WSe3O12 (C2) by PBEsol → formation energy -0.71 eV/atom
MoW2Ni3P3 (Amm2) by LDA (remark: doubtful: it includes the strain energy of another functional's geometry) → formation energy -0.54 eV/atom
Fe5MnCoNi5 (Cm) by PBEsol → formation energy 0.03 eV/atom
VSe2 (C2/m) by rMS-RPBEl (remark: doubtful: it includes the strain energy of another functional's geometry) → formation energy -0.60 eV/atom
Y2CI2 (R-3m), sheet, 1 layer by LDA (remark: doubtful: it includes the strain energy of another functional's geometry) → formation energy -1.31 eV/atom
Ba2BiSbO6 (R-3) by HSE06 → formation energy -2.10 eV/atom
ZrTi4Co (P4/mmm) by r²SCAN → formation energy -0.10 eV/atom
Pt2InS3 (P-3m1) by HSE06 (remark: doubtful: it includes the strain energy of another functional's geometry) → formation energy -0.52 eV/atom
Sr2AgGa (Amm2) by HSE06 (remark: doubtful: it includes the strain energy of another functional's geometry) → formation energy -0.29 eV/atom
PdAg4Sn (C2/m) by HSE06 (remark: doubtful: it includes the strain energy of another functional's geometry) → formation energy -0.13 eV/atom
Ir2BiSbSe2 (P21) by rSCAN (remark: doubtful: it includes the strain energy of another functional's geometry) → formation energy -0.43 eV/atom
YLuLa6O2 (Pmma) by MACE-MPA-0 (machine-learned potential) → formation energy -1.20 eV/atom
Ga6AsP5 (R3) by WC → formation energy -0.36 eV/atom
TiRu5Si4 (P4/mmm) by r2SCAN+SOC (remark: doubtful: it includes the strain energy of another functional's geometry) → formation energy -0.70 eV/atom
Al3GaBi4S8 (P-1) by r²SCAN (remark: doubtful: it includes the strain energy of another functional's geometry) → formation energy -0.79 eV/atom
SrPtAl2 (R-3m) by LDA (remark: doubtful: it includes the strain energy of another functional's geometry) → formation energy -0.72 eV/atom
BiSeCl (Pnma) by r2SCAN+SOC (remark: doubtful: it includes the strain energy of another functional's geometry) → formation energy -0.71 eV/atom
Sr3Cu2AgZn3 (P-62c) by WC (remark: doubtful: it includes the strain energy of another functional's geometry) → formation energy -0.08 eV/atom
Cs3KNa4Se2Te2 (I4mm) by PBEsol+D3(BJ) (remark: doubtful: it includes the strain energy of another functional's geometry) → formation energy -1.21 eV/atom
CsMoO3 (P21/m) by BLYP → formation energy -2.27 eV/atom
ZrTiB (Cm) by optB88-vdW (remark: doubtful: it includes the strain energy of another functional's geometry) → formation energy -0.43 eV/atom
Mn2Sn3Pb (Fmm2) by r²SCAN (remark: doubtful: it includes the strain energy of another functional's geometry) → formation energy 0.12 eV/atom
Mg2ZnSnSe4 (I-42m) by SCAN+rVV10 → formation energy -0.88 eV/atom
V3Ir (Fm-3m) by GAM (remark: doubtful: it includes the strain energy of another functional's geometry) → formation energy -0.34 eV/atom